Simulation summary

the gas-phase dissociative electron attachment e⁻ + n-C3F7OCH3 → CH3OCF2CFCF3 + F⁻, parent molecule: heptafluoropropyl methyl ether
functional: ωB97M-V//ωB97X-D3(BJ)
remark: not checked against measurements
thermochemical threshold at 0 K: 1.67 eV

α-cristobalite SiO2(101) with 4.9 single silanols per nm², reaction O-SiH2(NEt2)* + N2O → O-SiH(NEt2)(OH)* + N2 (oxidant's insertion; following O-H* + SiH2(NEt2)2 → O-SiH2(NEt2)* + HNEt2; the grafted Si is bonded to one O of the surface), 1.63 nm² cell
functional: transition-state theory on rev-vdW-DF2//r2SCAN+rVV10
remark: not checked against measurements
lg(r/s⁻¹) per free surface site, gas → TS, 1 Torr, 100 °C: -19.6
lg(r/s⁻¹) per free surface site, gas → TS, 1 Torr, 200 °C: -14.9
lg(r/s⁻¹) per free surface site, gas → TS, 1 Torr, 300 °C: -11.8
lg(r/s⁻¹) per free surface site, gas → TS, 1 Torr, 400 °C: -9.5
log10[k(100 °C)/s⁻¹], starting from the adsorbed state: -12.3
log10[k(200 °C)/s⁻¹], starting from the adsorbed state: -7.1

amorphous indium-zinc oxide (1:2 In:Zn), metal with the most spin at interstitial H (charge 0; with a neutral H atom or a hole on O)
functional: HSE06 on r2SCAN geometries
remark: a learned potential made the glass; the isotropic part lacks core polarization; such forms are almost never the stable ones; some sites aren't minima in HSE06; most sites ionize in HSE06
isotropic ⁶⁷Zn hyperfine coupling (mean over 12 sites where that is Zn): -41.0 MHz
isotropic ⁶⁷Zn hyperfine coupling (lowest of 12 sites where that is Zn): -68.0 MHz
isotropic ⁶⁷Zn hyperfine coupling (highest of 12 sites where that is Zn): 4.0 MHz
scatter (1σ) of the isotropic ⁶⁷Zn hyperfine coupling (over 12 sites where that is Zn): 24 MHz

unsupported (111) nanosheet comprising 5 cationic layers of m-Hf0.5Zr0.5O2 (P21/c), Hf and Zr in alternate planes, with 4 × (O replaced by NH) on each face per 49 Å² cell
functional: r2SCAN+rVV10
remark: not checked against measurements
in-plane surface stress τ in the direction of the 7.29 Å cell vector (positive in tension): 3.06 N/m
surface stress perpendicular to the 7.29 Å cell edge (tensile positive): 1.02 N/m
absolute shear surface stress along the 7.29 Å lattice vector: 1.19 N/m

pair of neutral S and Pt atoms in vacuum, lowest electronic state found, classical scattering by the repulsive part of the potential, by centre-of-mass energy
functional: scalar-relativistic CCSD(T)
remark: not checked against measurements
momentum-transfer cross section at 100 eV: 3.97 Å²
momentum-transfer cross section at 300 eV: 2.57 Å²
momentum-transfer cross section at 1000 eV: 1.39 Å²

CH2CCCCH on Mo(110)
functional: optB88-vdW//rev-vdW-DF2
remark: the same calculation in rev-vdW-DF2 missed its lab check
formation energy with CH4(g) and H2(g) as reference states: 4.42 eV

substitutional W at a site 1.2 Å below the Rh(110) surface
functional: BEEF-vdW on rescaled rev-vdW-DF2 geometries
remark: the same calculation in rev-vdW-DF2 missed its lab check on pure metals
energy to replace one rhodium atom with tungsten using the elemental solids as reservoirs: -1.18 eV
segregation energy E_seg with respect to the same type of site at a depth of 5.2 Å (negative if this site is favoured): -0.13 eV

loss of AsH3⁺ from gaseous ZrCl4(AsH3)⁺ to leave neutral ZrCl4
functional: ωB97M-V//ωB97X-D3(BJ)
remark: not checked against measurements
energy change on dissociation at 0 K: 0.45 eV

4H-SiC (P63mc), Si on C's site next to vanadium (V, which isn't a vacancy) on Si's site, 4H polytype, charge +2, Cs symmetry, local vibrational mode: the 5th highest of 5, mostly of atoms other than the defect's Si, in a phonon gap
functional: r2SCAN
remark: its lab check passed, but had no case like this
harmonic vibrational frequency: 675 cm-1

the gas-phase reaction SiI3OCH3 → SiIOCH3 + I2
functional: optB88-vdW//PBE0-D3(BJ)
remark: the same calculation in ωB97M-V missed its lab check on main-group barriers; the saddle lies below the separated products
ΔH‡ at 298 K for one step: 241.2 kJ mol⁻¹

aqueous cleavage of the Si-O bond of Si(OH)-O at a corner of the cage Si4O6, whose other corners bear H (a cluster model of SiO2) by F⁻, 3 further explicit waters, etchant at 1 mol/L, associative path
functional: ωB97M-V/SMD//B3LYP-D4
remark: this method missed its lab check; the change with temperature is unreliable
ΔG‡(80 °C, largest rise from reactants or any earlier minimum): 42.9 kJ mol⁻¹
log10 of the per-bond transition state theory rate in s⁻¹ at 80 °C in 1 M etchant: 6.5

zincblende Ge0.5Si0.5, Ce-for-Si substitution
functional: r2SCAN
net atomic charge of Ce from Bader analysis, defect charge state +1: 1.40 e
net atomic charge of Ce from Bader analysis, defect charge state -1: 1.45 e

hydrogenated a-SiC containing 42 atom % H (Si40C44H60 supercell), one CO molecule, at one cell's lowest site, centred 2.28 Å from the nearest atom of the undisturbed glass, closest contact C to H 2.24 Å
functional: r2SCAN on r2SCAN+rVV10 geometries
remark: not checked against measurements; the glass is a bond-switching model; for the intact gas, which may also react with the glass
E(host + dissolved gas) − E(host) − E(free gas): 0.28 eV

bare W(110), Cl atom (in ClSi; bonded to Si) of the adsorbed product of the step SiH2Cl2 → SiH2Cl* + Cl*, coverage 0.88 per nm²
functional: RPBE ΔSCF on r2SCAN+rVV10 geometries
remark: not checked against measurements; the product may have lower forms
ΔE_B(Cl 2p3/2) relative to Si-bonded Cl in SiH2Cl2 gas with the surface's pre-adsorption work function added: -2.27 eV

pair of neutral O and Ne atoms in vacuum, lowest electronic state found, classical scattering by the repulsive part of the potential, O striking Ne at rest, by laboratory energy
functional: scalar-relativistic r2SCAN
remark: not checked against measurements
nuclear stopping power per unit atomic number density at 179 eV: 132 eV Å²
nuclear stopping power per unit atomic number density at 538 eV: 216 eV Å²
nuclear stopping power per unit atomic number density at 1793 eV: 313 eV Å²
nuclear stopping power per unit atomic number density at 5378 eV: 337 eV Å²

the gas-phase reaction P(OEt)3 + H2O → P(OH)(OEt)2 + EtOH
functional: transition-state theory on ωB97M(2)//PBE0-D3(BJ)
remark: not checked against measurements; the barrier from the reactants' complex may be much higher
log10 of the reaction frequency per molecule (s⁻¹) in 100 Pa of co-reactant at 200 °C: -15.9
log10 of the reaction frequency per molecule (s⁻¹) in 100 Pa of co-reactant at 300 °C: -12.7
log10 of the reaction frequency per molecule (s⁻¹) in 100 Pa of co-reactant at 400 °C: -10.5

monoclinic P21/c HfO2, clamped to the polar phase's (101) plane at +3% biaxial strain, in its own lowest orientation
functional: r2SCAN+rVV10
remark: not checked against measurements
shortest lattice parameter of the pseudocubic cell: 4.989 Å
intermediate edge length of the pseudocubic cell: 5.115 Å
longest pseudocubic lattice constant: 5.169 Å

monoclinic Ga2O3, N-for-O substitution adjacent to a Ga vacancy defect, charge +3, spin 1/2, on the Ga site with 4 O at a mean 1.84 Å and the O site with 3 Ga at a mean 1.91 Å, about Cs symmetry, nucleus: Ga with 4 O at 1.83 to 1.86 Å, 5.49 Å from the atom with the most spin
functional: HSE06
remark: the isotropic part lacks core polarization
⁶⁹Ga isotropic hyperfine coupling: 8.22 MHz
⁶⁹Ga anisotropic hyperfine parameter b (A∥ = a + 2b): 0.47 MHz

polar orthorhombic (Pca21) HfO2 with Ti on 25% of the cation sites, stress-free, one quasi-random Hf24Ti8O64 cell
functional: r2SCAN+rVV10
effective coordination number of Ti: 6.1
average length of bonds to Ti: 2.018 Å
effective coordination number of Hf: 6.7
average length of bonds to Hf: 2.120 Å
effective coordination number of O: 3.3
average length of bonds to O: 2.090 Å

bare amorphous InGaZnO4 substrate, surface Ga atom (bonded to 4 O, and to Cl of the adsorbate; 2.1 Å below the adsorbate-free surface's top heavy atom) beside intact adsorbed HfCl4, coverage 0.86 per nm²
functional: HSE06 ΔSCF on r2SCAN+rVV10 geometries
remark: its lab check passed, but had no case like this; one small patch, and a learned potential made the glass
Ga 2p3/2 relative binding energy (substrate line set to zero): 0.60 eV

interstitial O near the interface of SiO2 on Si3N4, 2.4 Å into the amorphous Si3N4 from interface 1, bonded to 2 Si at charge 0, bonded to 2 Si at charge -2
functional: HSE06
remark: one site in one model; this method missed its lab check
isotropic hyperfine coupling constant A_iso of the 14N nucleus with the most spin density, charge state -1: 26.5 MHz

C-doped puckered SnSe monolayer, C on the Se sublattice, free-standing
functional: r2SCAN+rVV10
remark: an unsure charge correction; such values missed their lab check
(2+/0) defect level above the top of the valence band: -0.16 eV
(2+/0) defect level below the bottom of the conduction band: 1.55 eV
ε(+2/0) − E_vac: -4.81 eV
(0/2-) defect level above the top of the valence band: 0.72 eV
(0/2-) defect level below the bottom of the conduction band: 0.66 eV
ε(0/-2) − E_vac: -3.93 eV

gaseous TeH(OEt), name: ethoxohydridotellurium
functional: ωB97X-D3(BJ)
zero-point energy: 2.099 eV

LaIr3Ge2 (P6/mmm), r2SCAN structure
functional: PBEsol
average carrier speed at the Fermi level: 8.20 ×10⁵ m/s

hexagonal YRh3B2 (P6/mmm, #191), r2SCAN structure
functional: LAK + Boltzmann transport with a constant mean free path
remark: the same calculation in r2SCAN missed its lab check; so anisotropic that a polycrystal's value can lie far from the mean
effective carrier density derived from the magnitude of the averaged Hall coefficient at 295 K: 6.14 ×10²² cm⁻³
Hall mobility per nm of mean free path at 295 K: 0.816 cm²/(V s)

a-Al2O3/a-InGaZnO4 stack, In atom (bonded to 4 O at 2.07 to 2.25 Å; 2.3 Å from the defect's centre; 5.9 Å into the amorphous InGaZnO4 from the interface) at an O vacancy (charge +2; 6.4 Å into the amorphous InGaZnO4 from the interface) in a stack
functional: r2SCAN ΔSCF on HSE06 geometries
remark: atoms' shifts narrowly missed their lab check; one small model of the interface; includes a wider rearrangement of the stack; atoms move off their sites; the defect has rebonded away from its first site
ΔE_B(In 3d) referenced to the average line position inside the a-InGaZnO4 layer without the defect: 0.87 eV

Co (0001), bare, reaction Ru(EtCp)2 → Ru(EtCp)* + EtCp* (Ru(EtCp)2 = bis(ethylcyclopentadienyl)ruthenium) at a full inhibitor layer of butanethiol (bound by BuSH → C4H9S* + ½ H2; 6.1 per nm²), less one molecule per cell,, 1.47 nm² cell, gas at 10 Pa
functional: transition-state theory on optB88-vdW//r2SCAN+rVV10
remark: not checked against measurements; a structure isn't fully relaxed; a surface atom is drawn up, over an unknown barrier; an inhibitor lifts off the surface, over an unknown barrier; from a constrained structure, not a true saddle; includes a rearrangement of the surface; the final products' energy is unknown; the inhibitors move aside, over an unknown barrier; with estimated vibrations
lg(r_net / s⁻¹) per site, competing pathways excluded, T = 150 °C: -50.8
lg(r_net / s⁻¹) per site, competing pathways excluded, T = 250 °C: -41.3
lg(r_net / s⁻¹) per site, competing pathways excluded, T = 350 °C: -34.9

cubic BAs (F-43m), vacancy of B, in its lowest form at each charge
functional: HSE06
remark: the spin is unsure; not checked against measurements
(-1/-2) charge transition level above the VBM at -1.5% hydrostatic volume change: 1.164 eV
(-1/-2) charge transition level above the VBM at +1.5% hydrostatic volume change: 1.165 eV
defect level (-1/-2) above E_v with -2% biaxial strain in the (001) plane, in the energetically preferred orientation: 1.163 eV
defect level (-1/-2) above E_v with +2% biaxial strain in the (001) plane, in the energetically preferred orientation: 0.927 eV
Fermi level above E_V at which the stable charge state changes between -1 and -2, for the lowest-energy defect orientation at -1% strain under uniaxial stress along [110]: 1.059 eV
Fermi level above E_V at which the stable charge state changes between -1 and -2, for the lowest-energy defect orientation at +1% strain under uniaxial stress along [110]: 1.121 eV

Ir(111), with a quarter layer of O in fcc hollows (2×2), C atom (in CHO; bonded to H and O, and to O of the surface) of reacted HCHO (split into CHO (on Ir and O) and H (on Ir)), coverage 0.98 per nm²
functional: r2SCAN+rVV10
remark: other products may be lower
bond distance R(C–H): 1.10 Å
bond distance R(C–O): 1.26 Å
d(C–O_surf): 1.26 Å
height above the topmost non-hydrogen atom of the adsorbate-free surface: 1.4 Å

the gas-phase reaction HfCl3(OCH2CF3) → HfCl3 + OCH2CF3
functional: a collision-limit estimate on ωB97M-V//PBE0-D3(BJ)
remark: not checked against measurements
log10 of the upper-bound first-order rate constant (s⁻¹) in the high-pressure limit at 200 °C: -36.9
log10 of the upper-bound first-order rate constant (s⁻¹) in the high-pressure limit at 300 °C: -27.1
log10 of the upper-bound first-order rate constant (s⁻¹) in the high-pressure limit at 400 °C: -20.1

Si-doped monoclinic HfO2 (P21/c) with 6.25% of cation sites doped and uncompensated O vacancies on 3.12% of O sites, stress-free, one quasi-random Hf30Si2O62 cell
functional: LDA
remark: not checked against measurements
shortest lattice parameter of the pseudocubic cell: 5.048 Å
intermediate edge length of the pseudocubic cell: 5.081 Å
longest pseudocubic lattice constant: 5.246 Å

gaseous Ti(OMe)4(CO)
functional: PBE0-D3(BJ)
Ti-O bond distance, center to ligand: 1.792 Å
Ti-C bond distance, center to ligand: 3.525 Å
partial charge on the central Ti from IAO population analysis: 1.50 e
atoms-in-molecules (AIM) charge of the central Ti atom: 2.32 e